{"compound": "interstitial O in a non-crystalline In-Ga-Zn mixed oxide (In:Ga:Zn = 2:3:1 by moles of metal)", "system": "peroxide site, bond lengths at q = 0: O(1)–Ga 1.94 Å, O(1)–In 2.12 Å, O(2)–Ga 2.00 Å, O(2)–In 2.61 Å", "method": "HISS", "remark": "a learned potential made the glass; not checked against measurements, and a related check on crystals missed; one site in one model; includes a lasting rearrangement of the glass", "E_CBM - E(0/2-) [eV]": 1.95, "E(0/2-) - E_VBM [eV]": 1.62}
{"compound": "Al_6 on clean α-Al₂O₃(0001)", "system": "unreacted with the surface", "method": "HSE06+D3(BJ)//r2SCAN+rVV10", "remark": "the same calculation in r2SCAN+rVV10 missed its lab check; the flat form isn't level", "energy of the heaped or upright form less the flat-lying form [eV]": -0.69}
{"compound": "α-quartz SiO2(0001) with 9.7 geminal silanols per nm²", "system": "etch step (*O)SiF3 + CF2(g) → SiF3-CF2-*O (CF2 inserting into the Si-O back bond; once the site has reacted with 1 HF), 1.44 nm² cell", "method": "rev-vdW-DF2//r2SCAN+rVV10", "remark": "not checked against measurements", "binding energy of the reactant on the surface before reaction (negative if bound) [eV]": -0.35, "reaction energy relative to the separated reactants [eV]": -0.59}
{"compound": "WF₆ + SiH(CH₃)₃ → WHF₅ + SiF(CH₃)₃ (gas-phase ligand exchange)", "method": "transition-state theory with Eckart tunneling on ωB97M-V//ωB97X-D3(BJ)", "remark": "not checked against measurements; part of the path wasn't followed, so the barrier may be higher", "log₁₀ of the rate coefficient in cm³ molecule⁻¹ s⁻¹ at 100 °C in the high-pressure limit": -25.8, "log₁₀ of the rate coefficient in cm³ molecule⁻¹ s⁻¹ at 200 °C in the high-pressure limit": -23.3, "log₁₀ of the rate coefficient in cm³ molecule⁻¹ s⁻¹ at 300 °C in the high-pressure limit": -21.7, "log₁₀ of the rate coefficient in cm³ molecule⁻¹ s⁻¹ at 400 °C in the high-pressure limit": -20.6}
{"compound": "CH₃CHCH(ads) → CH₃CCH(ads) + H(ads) on the Ru(101̄1) surface", "method": "rev-vdW-DF2", "remark": "not checked against measurements", "reaction energy with each species adsorbed separately [eV]": -0.66}
{"compound": "amorphous indium zinc oxide with an atomic In:Zn ratio of 1:1", "system": "O atom (bonded to 2 In and 2 Zn; 3.57 Å from the defect) at an O vacancy holding one H (charge +1; as H on metal; the missing O was bonded to 4 In; nearest metals In at 2.1 Å, In at 2.1 Å, In at 2.4 Å, In at 2.5 Å and In at 3.6 Å)", "method": "HSE06 on r2SCAN geometries", "remark": "such values missed their lab check; a learned potential made the glass; the sign means little, as η is near 1", "¹⁷O quadrupolar coupling constant C_Q [MHz]": 3.42}
{"compound": "amorphous In-Ga-Zn-O (In:Ga:Zn = 2:1:2)", "system": "Zn atom (bonded to 4 O at 1.88 to 2.12 Å), sample 2, generated by quenching, no defect introduced", "method": "HSE06 on r2SCAN geometries", "remark": "such values missed their lab check; a learned potential made the glass", "⁶⁷Zn quadrupolar coupling constant C_Q [MHz]": 31.2}
{"compound": "CH₃CH₂I(ads) → CH₂CH₂I(ads) + H(ads) on the W(110) surface", "method": "RPBE//rev-vdW-DF2", "remark": "not checked against measurements", "reaction energy with each species adsorbed separately [eV]": -0.17}
{"compound": "charge-compensated Sc-doped tetragonal ZrO₂ (P42/nmc) with Sc on 6.25% of cation sites and vacancies on 1.56% of O sites", "system": "in-plane lattice fixed to the polar phase's (111) plane at +2% biaxial strain, most stable orientation of this phase, one Zr₃₀Sc₂O₆₃ special quasirandom structure", "method": "r2SCAN+rVV10", "remark": "the tetragonal cell is distorted, and is tetragonal only on average", "cell volume per cation [Å³]": 34.16, "half the trace of the in-plane stress tensor (tensile positive) [GPa]": 2.8}
{"compound": "AsH₃ on p(2×1)-O/Mo(110), 0.5 ML O in threefold hollows", "system": "coverage 0.89 per nm², reacted: split into AsH (on Mo) and 2 × H (on Mo), 2 As-H bonds opened", "method": "r2SCAN+rVV10", "remark": "not checked against measurements; other products may be lower", "reactive chemisorption energy, gas-phase reference (negative = exothermic) [eV]": -2.09}
{"compound": "nickel monoaluminide (NiAl)", "space_group": "Pm3̄m, cubic", "system": "Br bound to the Al vacancy, Br with 8 Ni and 6 Al neighbors, including Al vacancy formation, chemical potentials from gaseous Br₂ for Br and the pure element for Al", "method": "r2SCAN", "remark": "not checked against measurements", "dissolution energy neglecting zero-point vibrations [eV]": 4.58, "dissolution energy including zero-point vibrational energy [eV]": 4.59}
{"compound": "pair of neutral Rb and Cs atoms in vacuum", "system": "collision: head-on, energy: CM frame, electronic state: lowest found", "method": "scalar-relativistic r2SCAN", "remark": "not checked against measurements", "distance of closest approach r0 at E = 1 eV [Å]": 2.865, "distance of closest approach r0 at E = 3 eV [Å]": 2.462, "distance of closest approach r0 at E = 10 eV [Å]": 2.048, "distance of closest approach r0 at E = 30 eV [Å]": 1.682, "distance of closest approach r0 at E = 100 eV [Å]": 1.292, "distance of closest approach r0 at E = 300 eV [Å]": 0.972}
{"compound": "amorphous In-Ga-Zn-O (In:Ga:Zn = 3:1:2)", "system": "24 Zn atoms, sample 7, generated by quenching, no defect introduced", "method": "HSE06 on r2SCAN geometries", "remark": "such values missed their lab check; a learned potential made the glass", "mean abs(C_Q) of Zn-67 over all sites [MHz]": 21.4, "mean abs(C_Q) of ⁶⁷Zn (18 sites, Zn–O CN = 4) [MHz]": 20.5, "mean abs(C_Q) of ⁶⁷Zn (5 sites, Zn–O CN = 5) [MHz]": 19.4}
{"compound": "ceria (cerium(IV) oxide)", "system": "arsenic interstitial", "method": "r2SCAN with HSE06 band edges", "remark": "a lower state may be missing; r2SCAN misplaces the host's 4f levels; an unsure finite-size correction; the host's gap may be too narrow", "E(5+/3+) - E_VBM [eV]": 1.30, "E_CBM - E(5+/3+) [eV]": 2.33}
{"compound": "NiAl(110)/O-terminated α-quartz SiO₂(0001) coincidence interface with S substituted on Ni sites", "system": "substituting for Ni on the interface plane, one solute atom per 1.74 nm², matched at 15:8 surface cells, rotated by 30°, SiO2 strained by 2.9% and 0.8%", "method": "r2SCAN", "remark": "not checked against measurements; an idealized interface, with no sites tried inside the SiO2; the partner has distorted; the solute relaxes over 1 Å off that site", "E_seg relative to a substitutional site in bulk NiAl (negative if bound) [eV]": -3.62}
{"compound": "β-Si3N4(0001) with 6.0 OH and 6.0 NH per nm²", "system": "reaction OH* + Hacac → acac* + H2O (Hacac = acetylacetone (enol)), 1.50 nm² cell, gas at 10 Pa", "method": "transition-state theory on optB88-vdW//r2SCAN+rVV10", "remark": "not checked against measurements; the slab has a lower form", "Arrhenius activation energy of the gaseous product's desorption step, 250 °C [eV]": 0.32, "log10[k_des(product) (s⁻¹)] at 250 °C": 12.7}
{"compound": "gaseous SiOF2", "system": "name: difluorooxosilicon", "method": "ωB97X-D3(BJ)", "silicon–oxygen distance [Å]": 1.501, "centre-to-ligand Si–F distance [Å]": 1.569, "F–Si–F angle [°]": 105, "fluorine–silicon–oxygen angle [°]": 128}
{"compound": "the gas-phase dissociative ionization e⁻ + Ti(SiH3)Cl3 → TiCl3 + SiH3⁺ + 2 e⁻", "method": "ωB97M-V//ωB97X-D3(BJ)", "remark": "not checked against measurements", "thermodynamic energy threshold E_thr at 0 K [eV]": 9.57}
{"compound": "Al/Ru-terminated RuAl(110) with one Ru atom 2.1 Å below the surface replaced by C", "system": "C shifts off the site during geometry optimization", "method": "BEEF-vdW on rescaled rev-vdW-DF2 geometries", "remark": "the same calculation in rev-vdW-DF2 missed its lab check on pure metals", "C-on-Ru formation energy E_form (chemical potentials: gas-phase CH₄ − 2 H₂ for C, elemental solid for Ru) [eV]": 3.41, "E_seg (vs. equivalent site 4.2 Å deep, negative when this site is preferred) [eV]": -0.85}
{"compound": "InGaZnO4 (R3m) with Lu on 6.25% of the Zn sites (7.7×10²⁰ cm⁻³)", "system": "crystal with Ga and Zn in separate layers, periodic array of neutral dopants, at the undoped r2SCAN lattice, no spin-orbit coupling", "method": "TASK on r2SCAN geometries", "remark": "the same calculation in HSE06 missed its lab check", "BM shift (undoped host, RBA, same electron density n) [eV]": 0.922, "rigid-band electron optical effective mass of the undoped host at equal carrier density [mₑ]": 0.402, "ħω_p (unscreened, undoped host in the RBA, equal electron density) [eV]": 1.62}
{"compound": "CuCl + Si₂H₆ → CuH + SiH₃SiH₂Cl (gas-phase ligand exchange)", "method": "transition-state theory with Eckart tunneling on PBE0-D3(BJ)//ωB97X-D3(BJ)", "remark": "not checked against measurements", "log₁₀ of the rate coefficient in cm³ molecule⁻¹ s⁻¹ at 100 °C in the high-pressure limit": -13.8, "log₁₀ of the rate coefficient in cm³ molecule⁻¹ s⁻¹ at 200 °C in the high-pressure limit": -13.3, "log₁₀ of the rate coefficient in cm³ molecule⁻¹ s⁻¹ at 300 °C in the high-pressure limit": -13.2, "log₁₀ of the rate coefficient in cm³ molecule⁻¹ s⁻¹ at 400 °C in the high-pressure limit": -13.1}
{"compound": "amorphous indium zinc oxide with an atomic In:Zn ratio of 1:2", "system": "O atom (bonded to 3 In and 1 Zn; 2.60 Å from the defect) at an O vacancy holding one H (charge -1; as H on metal; the missing O was bonded to 4 In; nearest metals In at 1.9 Å, In at 2.2 Å, In at 2.3 Å, In at 2.7 Å and Zn at 2.9 Å)", "method": "r2SCAN", "remark": "not checked against measurements; a learned potential made the glass; it may ionize in a larger cell; metals trap two of the electrons, and in HSE06 such forms are almost never as stable as charge +1; without the cell's charged background, about 0.2 eV higher per unit of positive charge; with the core hole its sign may differ", "initial-state oxygen 1s core-electron binding energy minus its mean value in the film without defects [eV]": 0.01, "ΔEB(O 1s, initial state) with respect to the same site in the defect-free cell [eV]": -0.18}
{"compound": "amorphous HfO2 with 6.7 OH per nm²", "system": "(tert-butyl)(dimethylamino)dimethylsilane adsorbed, 1.19 nm² cell", "method": "r2SCAN+rVV10", "remark": "one patch of a glass that a learned potential made", "change in surface dipole moment per simulation cell upon adsorption (positive when its positive end faces outward) [e Å]": 0.25, "vibrational zero-point term in the adsorption energy [eV]": 0.08, "harmonic adsorption entropy at 250 °C and 1 bar [J/(mol K)]": -216}
{"compound": "clean Cu(111)", "system": "reaction [C3H6Cl2Si]H* + RuO4 → [C3H6Cl2Si]ORuO2(OH)* at a full inhibitor layer of trichloro(propyl)silane (bound by Si(nPr)Cl3 → SiC3H7Cl2* + Cl*; 2.0 per nm²), cell footprint 1.48 nm², gas pressure set to 10 Pa", "method": "transition-state theory on r2SCAN+rVV10", "remark": "not checked against measurements; an unconfirmed saddle; with estimated vibrations", "base-10 logarithm of the Arrhenius A factor for reaction from the adsorbed precursor state in s⁻¹ at 250 °C": 12.3, "lg(k/s⁻¹) for the reaction starting from the adsorbed state, 250 °C": 1.0}